{"compound": "trigonal Mg₃Y₃IrPt₂", "space_group": "P31m", "system": "neutral Nᵢ defect, 27-atom cell, from the pure elements", "method": "SevenNet-l3i5 (machine-learned potential)", "formation energy E_f [eV]": -1.16}
{"compound": "SrMgIn2Al", "space_group": "I-4m2", "system": "neutral Sr-on-In antisite, 25-atom cell, from the pure elements", "method": "DFT-PBEsol", "formation energy E_f [eV]": 2.34}
{"compound": "tetragonal Nb₁₄WZn", "space_group": "P4/mmm", "system": "neutral Hᵢ defect, 32-atom cell, from the pure elements", "method": "r2SCAN+SOC", "remark": "doubtful: it includes the strain energy of another functional's geometry", "formation energy E_f [eV]": -0.43}
{"compound": "orthorhombic VPt₅Ni₆", "space_group": "Immm", "system": "neutral v_Pt defect (site 3 of 3), 36-atom cell, from the pure elements", "method": "DFT-r2SCAN", "formation energy E_f [eV]": 2.14}
{"compound": "hexagonal RuIr₃Co₃", "space_group": "P6₃/m", "system": "neutral V_Ru defect, 28-atom cell, from the pure elements", "method": "DFT-r2SCAN", "remark": "doubtful", "formation energy E_f [eV]": 1.50}
{"compound": "monoclinic Li₄Ca₃Si₂N₆", "space_group": "C2/m", "system": "neutral V_Ca defect (12-fold site), 30-atom cell, from the pure elements", "method": "r2SCAN+D3(BJ)", "remark": "doubtful: it includes the strain energy of another functional's geometry", "formation energy E_f [eV]": 5.30}
{"compound": "monoclinic Y₂Sc₃InN₆", "space_group": "Pm", "system": "neutral In_Sc defect (site 2 of 3), 24-atom cell, from the pure elements", "method": "DFT-HSE06", "remark": "doubtful: it includes the strain energy of another functional's geometry", "formation energy E_f [eV]": 4.61}
{"compound": "ScTiIr", "space_group": "P31m", "system": "neutral Sc vacancy, 27-atom cell, from the pure elements", "method": "DFT (LDA)", "formation energy E_f [eV]": 3.51}
{"compound": "tetragonal Pt₈Sb", "space_group": "I4/mmm", "system": "neutral V_Pt defect (next to 11 Pt and 1 Sb), 27-atom cell, Sb-rich", "method": "DFT-r2SCAN", "formation energy E_f [eV]": 0.67}
{"compound": "trigonal SnSi₅", "space_group": "P3m1", "system": "neutral Si_Sn defect (site 2 of 2), 36-atom cell, Sn-rich", "method": "DFT-HSE06", "remark": "doubtful: it includes the strain energy of another functional's geometry", "formation energy E_f [eV]": -0.83}
{"compound": "CaRh3O4", "space_group": "Pm-3n", "system": "neutral Ca-on-Rh antisite, 32-atom cell, from the pure elements", "method": "DFT-PBEsol", "formation energy E_f [eV]": -2.82}
{"compound": "Hf6NbC7", "space_group": "R-3m", "system": "neutral C interstitial, 42-atom cell, from the pure elements", "method": "r2SCAN-L", "remark": "doubtful: it includes the strain energy of another functional's geometry", "formation energy E_f [eV]": 3.92}